With MS1, we obtain for the SrPd2In(10-10) surface (P63/mmc) (7.9 Å thick layer) a WF of 3.17 eV.
With DFT-HSE06, we obtain for the Hf8Sn(110) surface (I4/mmm) (13.4 Å thick layer) a WF of 3.98 eV.
Calculations on a thin film exposing the (100) face of CaCuAl (~14 Å thick, indexed on the ordered crystal's axes) with DFT-PBEsol yield a WF of 3.93 eV.
With DFT (LDA), we obtain for the Y4ZnAl3(110) surface (P4/mmm) (10.0 Å thick layer) a WF of 2.97 eV.
Calculations on the (010) surface of PdNiGeSi (Pmc21) (17.8 Å film) with DFT-PBEsol yield a WF of 4.36 eV.
Calculations on the (10-10) surface of YPd2Si (P63/mmc) (7.3 Å film) with r²SCAN+rVV10 yield a WF of 3.67 eV.
With r²SCAN+rVV10, we obtain for the (11-20) surface of ZrFeSb (P63mc) (10.8 Å film) a WF of 4.04 eV.
Calculations on the (10-10) surface of MgScCu2 (P63/mmc) (7.6 Å film) with DFT-r2SCAN yield a WF of 3.79 eV.
Calculations on the BaPtNiAl5(100) surface (Imm2) (10.3 Å thick layer) with r²SCAN+rVV10 yield a WF of 3.85 eV.
With DFT-PBEsol, we obtain for the CaPt2In(10-10) surface (P63/mmc) (3.9 Å thick layer) a WF of 3.54 eV.
With r²SCAN+rVV10, we obtain for the (010) surface of RuAl2 (Fddd) (12.0 Å film) a WF of 4.92 eV.
Calculations on the neutral V_Br defect (next to 3 Ge) in a sheet of PbGe2Br6 (27-atom simulation cell) with DFT-PBEsol yield a WF of 4.66 eV.
With DFT-HSE06, we obtain for the Ni7As2Te(100) surface (I4/mmm) (5.7 Å thick layer) a WF of 4.71 eV.
Calculations on the (001) surface of Nb4GeSe8 (F-43m) (5.2 Å film) with DFT-HSE06 (remark: doubtful: the run may have ended in a false, metastable or unconverged electronic or spin state) yield a WF of 5.08 eV.
With DFT-r2SCAN, we obtain for a thin film exposing the (001) face of Ba4PtP (ca. 10 Å thick, in the ordered crystal's own setting, outermost Pt sites occupied by Rh) (remark: doubtful) a WF of 2.26 eV.
Calculations on the Y2CuAl3(10-10) surface (P63/mmc) (14.3 Å thick layer) with r²SCAN+D3(BJ)-ATM yield a WF of 3.16 eV.
With HSEsol, we obtain for a thin film exposing the (100) face of Ti2Pt2In (ca. 7 Å thick, in the ordered crystal's own setting, outermost Pt sites occupied by Pd) a WF of 3.95 eV.
Calculations on the PdAg2(001) surface (I4/mmm) (11.8 Å thick layer) with DFT-PBEsol yield a WF of 4.55 eV.
With optB88-vdW, we obtain for the Ag7Cu3(110) surface (P4/mmm) (6.0 Å thick layer) a WF of 4.49 eV.
Calculations on the (001) surface of SrCa2Ir (Cmcm) (4.6 Å film) with DFT-r2SCAN yield a WF of 2.68 eV.
Calculations on a thin film exposing the (0001) face of NiCu2Al2 (ca. 10 Å thick, in the ordered crystal's own setting, outermost Al sites occupied by Mg) with DFT-HSE06 (remark: doubtful) yield a WF of 4.15 eV.
With DFT-PBEsol, we obtain for the Ti4RuAlN2(11-20) surface (P-6m2) (5.9 Å thick layer) a WF of 3.49 eV.
Calculations on the SrAs(11-20) surface (P-6m2) (14.4 Å thick layer) with DFT (LDA) yield a WF of 2.83 eV.
Calculations on the Ca9In4(101) surface (I4/m) (4.9 Å thick layer) with DFT (LDA) yield a WF of 2.37 eV.